Calculated properties

r²SCAN+rVV10 shifted to the HSE06 gap predicts that Tl2SrO2 (space group R-3m) has a RI (long-wavelength limit) of 2.52, an electronic contribution to the dielectric constant of 6.34, a refractive index n (λ = 589 nm) of 2.76, a long-wavelength refractive-index anisotropy of 0.006, a birefringence Δn at 589 nm of 0.001 and an optical absorption edge at 1 μm⁻¹ (direct transitions only) of 2.69 eV. r²SCAN+U shifted to the HSE06 gap gives La2MgFeO6 (space group C2/m) a RI (long-wavelength limit) of 2.28, an electronic contribution to the dielectric constant of 5.21, a refractive index n (λ = 589 nm) of 2.46, a long-wavelength refractive-index anisotropy of 0.311, a birefringence Δn at 589 nm of 0.424 and an optical absorption edge at 1 μm⁻¹ (direct transitions only) of 2.33 eV. r²SCAN+rVV10 shifted to the HSE06 gap gives CsYbCl3 (space group Pm-3m) a RI (long-wavelength limit) of 1.72, an electronic contribution to the dielectric constant of 2.97, a refractive index n (λ = 589 nm) of 1.77, a Vd of 18, an optical absorption edge at 1 μm⁻¹ (direct transitions only) of 3.31 eV and a calculated excess of the optical onset over the energy gap of 0.21 eV. r²SCAN+rVV10 shifted to the HSE06 gap predicts that C28H28Cl2Sn2 (space group P-1, #2) has a RI (long-wavelength limit) of 1.79, an electronic contribution to the dielectric constant of 3.19, a refractive index n (λ = 589 nm) of 1.83, a long-wavelength refractive-index anisotropy of 0.142, a birefringence Δn at 589 nm of 0.156 and a Vd of 25. r²SCAN shifted to the HSE06 gap predicts that BePrRbF6 (space group P2_1/m, #11) has a RI (long-wavelength limit) of 1.46, an electronic contribution to the dielectric constant of 2.13, a refractive index n (λ = 589 nm) of 1.47, a long-wavelength refractive-index anisotropy of 0.012, a birefringence Δn at 589 nm of 0.012 and a Vd of 100. r²SCAN+rVV10 shifted to the HSE06 gap predicts that C20H28N2O10 (space group P-1, #2) has a RI (long-wavelength limit) of 1.72, an electronic contribution to the dielectric constant of 2.95, a refractive index n (λ = 589 nm) of 1.76, a long-wavelength refractive-index anisotropy of 0.364, a birefringence Δn at 589 nm of 0.418 and a Vd of 23. r²SCAN+rVV10 shifted to the HSE06 gap gives C12H16O3S (space group P21) a RI (long-wavelength limit) of 1.71, an electronic contribution to the dielectric constant of 2.92, a refractive index n (λ = 589 nm) of 1.74, a long-wavelength refractive-index anisotropy of 0.120, a birefringence Δn at 589 nm of 0.135 and a Vd of 32. r²SCAN shifted to the HSE06 gap predicts that IrBaH5 (space group Pna2_1, #33) has a RI (long-wavelength limit) of 2.22, an electronic contribution to the dielectric constant of 4.91, a refractive index n (λ = 589 nm) of 2.31, a long-wavelength refractive-index anisotropy of 0.069, a birefringence Δn at 589 nm of 0.086 and a Vd of 18.